Crystal	Symmetry	System	Method	Remark	Result
Sc3AlN4	Pm	-	PBE	-	hole mass (harmonic mean over directions) 0.414 m_e
cubic Li3SrAlTe4	P-43m	-2% biaxial strain parallel to (001)	PBE	-	hole mass (harmonic mean over directions) 0.773 m_e; energy relative to the unstrained cell 4.161 meV/atom; mean in-plane stress, positive in tension -0.980 GPa
monoclinic Zn3S2Se	Cm	-	PBEsol	-	hole mass (harmonic mean over directions) 0.368 m_e
orthorhombic SrPbTi2O6	Amm2	-	PBEsol	-	hole mass (harmonic mean over directions) 0.617 m_e
orthorhombic SrSn6N8	Imm2	-	PBEsol	-	hole mass (harmonic mean over directions) 1.914 m_e
monoclinic BiSbS3	Cm	-	PBE+D3(BJ)	-	hole mass (harmonic mean over directions) 0.781 m_e
monoclinic Li2SeO3	Cc	-	LDA	doubtful	hole mass (harmonic mean over directions) 2.698 m_e
trigonal GeSi5C6	P31m	+1% equibiaxial strain in (10-10), other strain components zero	GFN1-xTB (tight binding)	-	hole mass (harmonic mean over directions) 0.980 m_e; energy relative to the unstrained cell 3.458 meV/atom; mean in-plane stress, positive in tension 4.749 GPa
monoclinic LuGa2AlO6	Cm	-	PBEsol	-	hole mass (harmonic mean over directions) 0.901 m_e
tetragonal LaFeSc2O6	I-42m	-	PBEsol	not the ground state	hole mass (harmonic mean over directions) 0.925 m_e; largest spin moment on one atom 3.901 μB
orthorhombic Sr2HfTiO6	Amm2	-1.6% biaxial strain parallel to (010)	PBE	-	hole mass (harmonic mean over directions) 1.227 m_e
tetragonal BST 50/50	P4/mmm	+3.6% biaxial strain parallel to (110)	PBEsol	-	hole mass (harmonic mean over directions) 1.168 m_e; energy relative to the unstrained cell 30.86 meV/atom; mean in-plane stress, positive in tension 10.73 GPa